Computed values

When Fe$_\text{i}$ in cubic dysprosium sesquioxide is calculated with HSE (remark: a lower state may be missing; this method missed its lab check on levels), the PL band width W(300 K) for hole capture by the +1 state is 0.64 eV.
When B$_\text{Sn}$ in inverse spinel dizinc stannate (space group P4$_1$22) is calculated with HSE (remark: a charge may not be stable; not checked against measurements), the luminescence band width at 300 K for capture of an electron by the defect with charge 0 is 0.67 eV.
We ran HSE on Ca$_\text{Al}$ in ScAl$_7$N$_8$ (space group Cm) (ordered alloy, Wyckoff position 2a, coordinated by 4 N at an average distance of 1.91 Å) (remark: not checked against measurements) and found that its luminescence band width at 300 K for capture of an electron by the defect with charge 0 is 0.59 eV.
We ran DD-RSH-CAM on Pb on Al's site in InAlP2 (space group P-4m2) (remark: this method missed its lab check on levels) and found that its PL band width W(300 K) for hole capture by the 0 state is 0.30 eV.
We ran DD-RSH-CAM on Pt$_\text{Al}$ in zinc-blende aluminum monophosphide and found that its PL band width W(300 K) for hole capture by the -1 state is 0.28 eV.
When Pb on B's site in Al7BN8 (space group Cm) (an ordered alloy) is calculated with DD-RSH-CAM (remark: a charge may not be stable; this method missed its lab check on levels), the PL band width W(300 K) for hole capture by the 0 state is 0.66 eV.
We ran HSE on Nb$_\text{Mg}$ in rutile magnesium difluoride and found that its luminescence band width at 300 K for capture of an electron by the defect with charge +2 is 0.88 eV.
We ran DD-RSH-CAM on W$_\text{Mg}$ in MgZnO$_2$ (space group Pmc2$_1$) (alloy with ordered site occupancies) and found that its PL band width W(300 K) for hole capture by the +2 state is 0.79 eV.
When Cr$_\text{Zn}$ in MgZn$_3$Se$_4$ (space group P$\bar{4}$3m) (alloy with ordered site occupancies) is calculated with HSE (remark: this method missed its lab check on levels), the luminescence band width at 300 K for capture of an electron by the defect with charge +1 is 0.36 eV.
We ran HSE on Pt$_\text{i}$ in MgZn$_7$Se$_8$ (space group F$\bar{4}$3m) (alloy with ordered site occupancies) (remark: a lower state may be missing; this method missed its lab check on levels) and found that its luminescence band width at 300 K for capture of an electron by the defect with charge +1 is 0.28 eV.
We ran DD-RSH-CAM on Sc on Si's site in Si2CN4 (space group Aea2) (remark: this method missed its lab check on levels) and found that its luminescence band width at 300 K for capture of an electron by the defect with charge 0 is 0.61 eV.
We ran DD-RSH-CAM on P$_\text{i}$ in β-yttrium(III) fluoride (remark: a lower state may be missing; this method missed its lab check on levels) and found that its PL band width W(300 K) for hole capture by the 0 state is 0.92 eV.